Calculations on the Mössbauer signal from 197Au nuclei in AuAg2Sc (#119) with r2SCAN meta-GGA yield a quadrupole splitting (QS) at the Au site of -1.03 mm/s, a Vzz(Au) of -9.74 ×10²¹ V/m² and an Au-site field-gradient asymmetry parameter of 0.00.
With r2SCAN meta-GGA, we obtain for the Mössbauer signal from 197Au nuclei in Ga4AuCu (#123) a quadrupole splitting (QS) at the Au site of -0.81 mm/s, a Vzz(Au) of -7.64 ×10²¹ V/m² and an Au-site field-gradient asymmetry parameter of 0.00.
Calculations on the 193Ir Mössbauer spectrum of Ca2PuIr2 (Immm) with r2SCAN meta-GGA yield a quadrupole splitting (QS) at the Ir site of 3.20 mm/s, a Vzz(Ir) of 20.4 ×10²¹ V/m² and an Ir-site field-gradient asymmetry parameter of 0.32.
With r2SCAN meta-GGA, we obtain for the 197Au Mössbauer spectrum of AuSb(PO4)2 (C2/m) a quadrupole splitting (QS) at the Au site of -3.02 mm/s, a Vzz(Au) of -28.5 ×10²¹ V/m² and an Au-site field-gradient asymmetry parameter of 0.04.